crystal & symmetry & theory & calculated gap between filled and empty bands at the mesh's k-points, which can be wider than the band gap (0 if under 0.1 eV) [eV] \\
\hline
Mn$_{16}$AlGe$_{12}$ & No. 8 & PBE & 0.00 \\
Zr$_4$Co$_3$As$_6$P$_2$ & No. 115 & PBE & 0.00 \\
SrCu$_3$V$_4$O$_{12}$ & No. 12 & PBE+U & 0.16 \\
Fe$_2$GaAsO$_6$ & No. 146 & PBE+U & 1.55 \\